DFT results

Within GFN1-xTB (tight binding), Bi2Se (space group P-3m1) (+2.25% shear strain between [11-20] and [1-100]) is found to have a total energy per atom referenced to zero strain of 2.044 meV per atom and a σ<sub>shear</sub> of 1.014 GPa.